DFT results

PBEsol+DMFT at 600 K with a fixed double counting, paramagnetic predicts that TaMnP [P6̄2m] (double counting: fixed, kelvin: 600) has a paramagnet's gap by DMFT of 0.0 eV, a mass enhancement by DMFT of 2.7, an electronic heat capacity coefficient γ by DMFT, per formula unit of 32.3 mJ/(mol K²), a paramagnet's largest lasting local moment along one axis by DMFT of 1.2 μB and a largest instantaneous local moment along one axis by DMFT of 2.22 μB.
DFT (r2SCAN) gives Cs3As3P4 [Cm] a density of 3.23 g/cm³, an energy above competing phases of 61 meV/atom and a cohesive energy of 2.90 eV/atom.
DFT (r2SCAN) gives BaIr₂B₂C [I4/mmm] a density of 11.19 g/cm³, an energy above competing phases of 297 meV/atom, a cohesive energy of 6.25 eV/atom and a states at Fermi level of 0.63 per eV per atom.
r²SCAN+rVV10 predicts that KH₂PO₄ [Fdd2] has a density of 2.40 g/cm³, an energy above competing phases of -25 meV/atom and a cohesive energy of 4.57 eV/atom. When KH2PO4 (I-42d) is measured, the density is 2.34 g/cm³ (single crystal, at 273 or 293 K).
r²SCAN+U predicts that VO₂(B) [C2/m] has a density of 4.04 g/cm³ and a states at Fermi level of 0.25 per eV per atom. In experiments on it, the density is 4.05 g/cm³ (VO2(B)).
r²SCAN+rVV10 gives Na4Fe2BeAs4 [I-42m] a largest atomic moment of 3.17 μB, a magnetisation of 0.00 T and a lead of parallel spins over the best other order of -420 meV per magnetic atom.
DFT (r2SCAN) gives CrRe3B2 [Fmm2] a net magnetic moment of 0.1 μB per atom.
r²SCAN+rVV10 gives gudmundite (FeSbS) a formation energy of -0.3 eV per atom.
DFT (r2SCAN) gives Ra2CmNbO6 [Fm-3m] (remark: the magnetic order is undecided) a largest atomic moment of 6.33 μB, a magnetisation of 0.50 T and a lead of parallel spins over the best other order of 0.0 meV per magnetic atom.
r²SCAN+rVV10 predicts that UOF4 [R3m] has a density of 5.86 g/cm³, an energy above competing phases of 28 meV/atom and a cohesive energy of 5.52 eV/atom.
DFT (r2SCAN) predicts that YbAgAs [P-62m] has a density of 9.44 g/cm³, an energy above competing phases of 30 meV/atom, a cohesive energy of 3.50 eV/atom and a states at Fermi level of 0.05 per eV per atom.
r²SCAN+rVV10 predicts that KFeI₄ [P4/nbm] has a formation energy of -0.8 eV per atom.